Computed values

| Formula | Symmetry | System | Functional | Remark | Formation energy [eV] |
|---|---|---|---|---|---|
| SnAgMg | I4/mmm | neutral vacancy on the Mg sublattice, 30-site supercell, all Δμ = 0 relative to the elemental phases | r2SCAN meta-GGA | doubtful | 0.87 |
| Cd2Sn3ZnO6 | Cm | neutral O vacancy (next to 1 Cd, 2 Sn and 1 Zn), 24-atom cell, from the pure elements | DFT-LDA | doubtful: it includes the strain energy of another functional's geometry | 3.49 |
| La3AuAl3Si2 | P31m | neutral Al-on-Si antisite, 27-atom cell, from the pure elements | DFT (PBEsol) | - | 0.70 |
| AlGa₆InN₈ | F-43m | neutral Al on the Ga site, 32-site supercell, all Δμ = 0 relative to the elemental phases | SevenNet-0 (machine-learned potential) | - | -1.86 |
| Ti₅Zr₅Ge₆ | Amm2 | neutral vacancy on the Ti sublattice (5-fold site), 32-site supercell, all Δμ = 0 relative to the elemental phases | PET-OMat-S (machine-learned potential) | - | 2.80 |
| Mg5Zn3O8 | P2/m | neutral O vacancy (site 4 of 4), 32-atom cell, from the pure elements | DFT (PBEsol) | - | 5.55 |
| Bi₂AgRuO₆ | R3 | neutral vacancy on the Bi sublattice (site 2 of 2), 30-site supercell, all Δμ = 0 relative to the elemental phases | HSE06 hybrid DFT | doubtful: it includes the strain energy of another functional's geometry | 5.09 |
| Ga₅ZnAg₆ | C2/m | neutral Ga on the Ag site (site 2 of 2), 36-site supercell, all Δμ = 0 relative to the elemental phases | SOGGA | doubtful: it includes the strain energy of another functional's geometry | 0.12 |
| Ni₇Pt₂Fe₃ | P4/mmm | neutral Pt on the Ni site (next to 4 Fe, 4 Ni and 4 Pt), 48-site supercell, all Δμ = 0 relative to the elemental phases | r2SCAN meta-GGA | - | 0.01 |
| Al₂Cu₄NiTi | Pmmm | neutral Ni on the Ti site, 32-site supercell, all Δμ = 0 relative to the elemental phases | DFT-LDA | doubtful: it includes the strain energy of another functional's geometry | 0.38 |
| Ir₃Ti₄ | P6₃/m | neutral Ir on the Ti site (next to 5 Ir and 7 Ti), 28-site supercell, μ_Ti at the Ti-rich limit | BEEF-vdW | doubtful: it includes the strain energy of another functional's geometry | 1.21 |
| CdZn5S6 | R3 | neutral S interstitial, 24-atom cell, from the pure elements | r2SCAN+rVV10 | - | 1.64 |
| RbCl₂F | P4/mmm | neutral vacancy on the Cl sublattice, 32-site supercell, all Δμ = 0 relative to the elemental phases | HSE06 hybrid DFT | - | 1.02 |
| Ga₃Zn₄Ba₂Si | P-4m2 | neutral vacancy on the Ga sublattice (5-fold site), 30-site supercell, all Δμ = 0 relative to the elemental phases | HSE06 hybrid DFT | doubtful: it includes the strain energy of another functional's geometry | 1.43 |
| Ag₃HfS₄ | P-43m | neutral vacancy on the S sublattice, 32-site supercell, all Δμ = 0 relative to the elemental phases | AM05 | doubtful: it includes the strain energy of another functional's geometry | 1.55 |
| Bi₂K₂Rb₃Cs | P3m1 | neutral Cs on the K site (next to 3 Bi, 3 Cs and 3 Rb), 32-site supercell, all Δμ = 0 relative to the elemental phases | PET-OMat-S (machine-learned potential) | - | 0.17 |
| SnGe₁₃ | Imm2 | neutral Sn on the Ge site (site 6 of 7), 28-site supercell, μ_Ge at the Ge-rich limit | BEEF-vdW | doubtful: it includes the strain energy of another functional's geometry | 0.03 |
| NiRuHfSi₂ | I-4m2 | neutral Ni on the Hf site, 25-site supercell, all Δμ = 0 relative to the elemental phases | DFT (PBEsol) | - | 2.93 |
| Zn₅S₂SeTe₂ | Cm | neutral vacancy on the S sublattice (site 1 of 2), 30-site supercell, all Δμ = 0 relative to the elemental phases | PET-OMAD-S (machine-learned potential) | - | 3.56 |
| rock-salt silver bromide | - | neutral vacancy on the Ag sublattice, 32-site supercell, μ_Br at the Br-rich limit | DFT (PBEsol) | - | -0.71 |
| InGaN2 | Cc | neutral In-on-Ga antisite (site 1 of 2), 32-atom cell, from the pure elements | MACE-MPA-0 (machine-learned potential) | - | 1.14 |
| CrW₂Se₄Te₂ | P3m1 | neutral Te on the W site (site 2 of 2), 36-site supercell, all Δμ = 0 relative to the elemental phases | PET-OMat-S (machine-learned potential) | doubtful: it includes the strain energy of another functional's geometry | 5.23 |
| AuSr₈P₅ | I-4 | neutral vacancy on the P sublattice (site 1 of 2), 28-site supercell, all Δμ = 0 relative to the elemental phases | MS1 | doubtful: it includes the strain energy of another functional's geometry | 3.12 |
| Pb₅Se₃Te₂ | Immm | neutral Pb on the Se site (site 1 of 2), 30-site supercell, all Δμ = 0 relative to the elemental phases | MACE-MPA-0 (machine-learned potential) | - | 2.13 |
| Ru₂GeSi | Fm-3m | neutral vacancy on the Si sublattice, 32-site supercell, all Δμ = 0 relative to the elemental phases | MACE-MPA-0 (machine-learned potential) | - | 1.37 |
| MgMnBi2S4Br2 | C2/m | neutral Br vacancy, 30-atom cell, from the pure elements | MACE-MPA-0 (machine-learned potential) | not the ground state | 2.12 |
| Fe₅Ge | P-3m1 | neutral Fe on the Ge site, 36-site supercell, μ_Fe at the Fe-rich limit | SOGGA | doubtful: it includes the strain energy of another functional's geometry | 0.34 |
| ZnAu₉Mg₂ | P4/mmm | neutral vacancy on the Au sublattice (site 1 of 4), 24-site supercell, all Δμ = 0 relative to the elemental phases | DFT (PBEsol) | - | 0.50 |
| Al₇GaP₈ | P3m1 | neutral vacancy on the P sublattice (site 4 of 8), 64-site supercell, all Δμ = 0 relative to the elemental phases | HSE06 hybrid DFT | doubtful: it includes the strain energy of another functional's geometry | 4.45 |
| Al₂Ga₄P₃Sb₃ | Pm | neutral vacancy on the P sublattice (site 1 of 3), 24-site supercell, all Δμ = 0 relative to the elemental phases | DFT (PBEsol) | - | 2.80 |
| SnCdPbS₃ | P3m1 | neutral Cd on the Sn site, 24-site supercell, all Δμ = 0 relative to the elemental phases | DFT (PBEsol) | - | -0.12 |
| TlLi₃ | Fm-3m | neutral interstitial O, 32-site supercell, μ_Li at the Li-rich limit | SevenNet-0 (machine-learned potential) | - | -3.13 |